Crystal  Space group  Method  Density [g/cm³]  Mean distance to the nearest neighbour [Å]  Lattice constant a [Å]  Lattice constant c [Å]  Mean distance from the Cd site to its 6 nearest neighbours [Å]
Cd₂SiO₄  P3̄m1, No. 164  DFT-r2SCAN  5.697  1.838  6.419  5.177  2.330